Computed values

formula; space group; functional; remark; energy of formation [eV/atom]
LaAuCo2; R3m, No. 160; AM05; doubtful: it includes the strain energy of another functional's geometry; -0.1